Computed values

When an In atom (neighbours O at 2.14, 2.14, 2.16, 2.18 and 2.34 Å; H at 2.04 Å; nearest metal In at 3.14 Å; 2.04 Å from the defect) at an O vacancy holding one H (charge +1; as H on metal; the missing O was bonded to 4 In; nearest metals In at 2.2 Å, In at 2.3 Å, In at 2.3 Å, In at 2.6 Å and In at 3.9 Å) in amorphous In2O3 (a-In2O3) is calculated with r2SCAN ΔSCF (remark: not checked against measurements; a learned potential made the glass; without the cell's charged background, about 0.2 eV higher per unit of positive charge), the In 3d core-level binding energy shift relative to the In average in the defect-free film is 0.11 eV.
When an In atom (neighbours O at 2.12, 2.13, 2.14, 2.16, 2.19 and 2.24 Å; nearest metal Zn at 3.05 Å; 2.8 Å from the defect) at interstitial H (charge +1; as a hydroxyl; nearest metals Ga at 2.3 Å, In at 2.5 Å, Zn at 2.5 Å, In at 2.8 Å and In at 3.4 Å) in amorphous InGaZnO4 (a-InGaZnO4) is calculated with HSE06 ΔSCF on r2SCAN geometries (remark: not checked against measurements; a learned potential made the glass; includes a lasting rearrangement of the glass; without the cell's charged background, about 0.2 eV higher per unit of positive charge), the In 3d core-level binding energy shift relative to the In average in the defect-free film is -0.65 eV.